DFT results

| compound | space group | method | V/N [Å^3/atom] |
|---|---|---|---|
| tetragonal Ba4MgAgSi2 | I4/mcm | r²SCAN | 31.9 |